Calculations on Cu₂VSeS₃ (space group Cm) with r2SCAN+D3(BJ) yield a unit cell dimension a of 7.560 angstrom, a cell length b of 7.702 angstrom, a c lattice constant of 5.010 angstrom, a ρ of 4.023 g/cc, an average nearest-neighbor distance of 2.209 angstrom and a β angle of the conventional unit cell of 92.05 °.
With HSE06, we obtain for cubic strontium stannate (space group Pm3̄m) (under biaxial strain of +3% in the (111) plane) a unit cell dimension a of 4.115 angstrom, a ρ of 6.069 g/cc, an average nearest-neighbor distance of 2.219 angstrom, a minimum first-shell coordination distance d_min of Sr of 2.862 angstrom, a longest Sr bond length in the first coordination shell of 2.957 angstrom and an ε_⊥ (normal to the (111) plane) of -1.985 %. Experimentally, unstrained SrSnO3 (perovskite, Pnma) has a density of 6.434 g/cm³ (from unit-cell volume).
Calculations on Co₇Ge (space group Pmm2) with PBEsol yield a unit cell dimension a of 4.025 angstrom, a cell length b of 4.970 angstrom, a c lattice constant of 4.291 angstrom, a ρ of 9.387 g/cc and an average nearest-neighbor distance of 2.458 angstrom.
With r2SCAN+D3(BJ), we obtain for TiSn2NbSe8 (space group P3m1) a unit cell dimension a of 3.683 angstrom, a c lattice constant of 24.68 angstrom, a ρ of 5.785 g/cc, an average nearest-neighbor distance of 2.640 angstrom, a minimum first-shell coordination distance d_min of Se of 2.578 angstrom and a longest Se bond length in the first coordination shell of 2.674 angstrom.
Calculations on Ti3Se5 (space group C2/c) (+3.6% uniaxial strain along [010]) with r²SCAN yield a unit cell dimension a of 12.13 angstrom, a cell length b of 6.461 angstrom, a c lattice constant of 9.355 angstrom, a ρ of 5.249 g/cc, an average nearest-neighbor distance of 2.536 angstrom and a minimum first-shell coordination distance d_min of Se of 2.520 angstrom.
Calculations on WRu₆Ti₅ (space group Cmmm) with r²SCAN yield a unit cell dimension a of 4.343 angstrom, a cell length b of 13.03 angstrom, a c lattice constant of 6.138 angstrom, a ρ of 9.849 g/cc and an average nearest-neighbor distance of 2.655 angstrom.
Calculations on TaNbCo2Al4 (space group P-4m2) with r²SCAN yield a unit cell dimension a of 3.837 angstrom, a c lattice constant of 7.883 angstrom, a ρ of 7.148 g/cc and an average nearest-neighbor distance of 2.623 angstrom.
With r²SCAN, we obtain for 1T-palladium diselenide (ε_[11̄00] = -1%, uniaxial) a unit cell dimension a of 3.734 angstrom, a c lattice constant of 5.057 angstrom, a ρ of 7.143 g/cc, an average nearest-neighbor distance of 2.520 angstrom, a minimum first-shell coordination distance d_min of Se of 2.520 angstrom and a longest Se bond length in the first coordination shell of 2.527 angstrom. In experiments on unstrained PdSe2 (distorted pyrite-type orthorhombic, Pbca), the density is 6.77 g/cm³.
Calculations on AgTeS₂ (space group Pmn2₁) (under biaxial strain of +2% in the (010) plane) with r²SCAN yield a unit cell dimension a of 3.725 angstrom, a cell length b of 7.407 angstrom, a c lattice constant of 7.443 angstrom, a ρ of 4.845 g/cc, an average nearest-neighbor distance of 2.371 angstrom and a minimum first-shell coordination distance d_min of Te of 2.315 angstrom.
With r²SCAN, we obtain for AuAlTeSe (space group P4mm) (at 4 GPa) a unit cell dimension a of 3.901 angstrom, a c lattice constant of 11.20 angstrom, a ρ of 8.387 g/cc, an average nearest-neighbor distance of 2.632 angstrom, a minimum first-shell coordination distance d_min of Au of 2.758 angstrom and a longest Au bond length in the first coordination shell of 3.037 angstrom.
Calculations on Ba₂Fe₂Rh₂As₃P (space group C2) (at 4.5 GPa) with r²SCAN yield a unit cell dimension a of 5.558 angstrom, a cell length b of 12.46 angstrom, a c lattice constant of 5.558 angstrom, a ρ of 7.319 g/cc, an average nearest-neighbor distance of 2.490 angstrom and an average distance from the Fe site to its 4 nearest neighbors of 2.331 angstrom.
With PBEsol, we obtain for YbFe₂O₄ (space group R3̄m) a unit cell dimension a of 3.454 angstrom, a c lattice constant of 24.14 angstrom and an average distance from the Yb site to its 6 nearest neighbors of 2.258 angstrom. When YbFe2O4 (R-3m) is measured, a = 3.44, c = 25.2 Å (298 K, powder x-ray diffraction).